First-principles data

W native oxide (a-WO3 model, OH coverage 4.1 nm⁻²) versus a-HfO2 (OH coverage 6.7 nm⁻²), initial uptake of tetrakis(dimethylamido)hafnium after the inhibitor butanethiol (100 Pa; a layer with a one-molecule gap in each cell wherever it stays), P_prec = 10 Pa
functional: transition-state theory on rev-vdW-DF2//r²SCAN+rVV10 (no better than guessing on published processes)
remark: this method missed its lab check on sticking probabilities; first steps on ideal surfaces, not a film's selectivity; one patch of a glass that a learned potential made; the limits are for a further step that takes 1 s or no time; this approach missed its lab check on selectivity; uptake on HfO2 is rough; uptake on oxidised W is rough
lower limit of log10 of the uptake rate on oxidised W over that on HfO2 (150 °C): 0.0
lower limit of log10 of the uptake rate on oxidised W over that on HfO2 (250 °C): 0.0
upper limit of log10 of the uptake rate on oxidised W over that on HfO2 (150 °C): 1.0
upper limit of log10 of the uptake rate on oxidised W over that on HfO2 (250 °C): 2.7